Simulation summary

1. Au6Ge2Bi in C2/m, no. 12: r2SCAN mean Bader charge (Au) -0.32 e, mean Bader charge (Ge) 0.60 e, mean Bader charge (Bi) 0.72 e
2. Sr3PtSn3 in C2/m: r2SCAN mean Bader charge (Sr) 1.35 e, mean Bader charge (Pt) -1.50 e, mean Bader charge (Sn) -0.85 e
3. CaSnSe3 in R-3, no. 148: r2SCAN+rVV10 mean Bader charge (Ca) 1.50 e, mean Bader charge (Sn) 1.44 e, mean Bader charge (Se) -0.98 e
4. Mg5ZnIn2 in P63/mmc, no. 194: r2SCAN mean Bader charge (Mg) 1.38 e, mean Bader charge (Zn) -2.21 e, mean Bader charge (In) -2.35 e
5. KPbPuCl6 in P42nm, no. 102: r2SCAN+U mean Bader charge (K) 0.87 e, mean Bader charge (Pb) 1.38 e, mean Bader charge (Pu) 2.09 e, mean Bader charge (Cl) -0.72 e
6. Na3CrF6 in P21/c, no. 14: r2SCAN+U mean Bader charge (Na) 0.91 e, mean Bader charge (Cr) 2.05 e, mean Bader charge (F) -0.79 e
7. Ca2ZrSi4O12 in P21/m: r2SCAN mean Bader charge (Ca) 1.66 e, mean Bader charge (Zr) 2.80 e, mean Bader charge (Si) 3.33 e, mean Bader charge (O) -1.62 e
8. CsLiMg2Cl6 in C2/c: r2SCAN+rVV10 mean Bader charge (Cs) 0.88 e, mean Bader charge (Li) 0.90 e, mean Bader charge (Mg) 1.74 e, mean Bader charge (Cl) -0.88 e
9. La2ScTiO6 in P21/c: r2SCAN+U mean Bader charge (La) 2.12 e, mean Bader charge (Sc) 2.06 e, mean Bader charge (Ti) 2.06 e, mean Bader charge (O) -1.39 e
10. Rb2CeSc2Se6 in C2/m, no. 12: r2SCAN+rVV10 mean Bader charge (Rb) 0.81 e, mean Bader charge (Ce) 1.85 e, mean Bader charge (Sc) 1.82 e, mean Bader charge (Se) -1.18 e
11. CaNiCuGe2 in I-4m2, no. 119: r2SCAN mean Bader charge (Ca) 1.41 e, mean Bader charge (Ni) -0.29 e, mean Bader charge (Cu) -0.16 e, mean Bader charge (Ge) -0.48 e
12. SrGa12O19 in P63/mmc, no. 194: r2SCAN mean Bader charge (Sr) 1.66 e, mean Bader charge (Ga) 1.99 e, mean Bader charge (O) -1.34 e
13. CoP4O12 in P21: r2SCAN+U mean Bader charge (Co) 1.92 e, mean Bader charge (P) 3.88 e, mean Bader charge (O) -1.45 e
14. SrVTeO6 in P-31c, no. 163: r2SCAN mean Bader charge (Sr) 1.72 e, mean Bader charge (V) 2.21 e, mean Bader charge (Te) 3.40 e, mean Bader charge (O) -1.22 e
15. VF4 in Pmna, no. 53: r2SCAN+U+rVV10 mean Bader charge (V) 2.44 e, mean Bader charge (F) -0.61 e
16. YPd4Au7 in P-1: r2SCAN mean Bader charge (Y) 1.82 e, mean Bader charge (Pd) -0.08 e, mean Bader charge (Au) -0.21 e